Task: estimate the DFT-r2SCAN result for monoclinic Sn3Si4C3 (Cm, no. 8).
Answer: volume 16.4 Å³ per atom

Task: estimate the r2SCAN-L result for trigonal Ni2AgGa2 (P-3m1, no. 164).
Answer: volume 14.8 Å³ per atom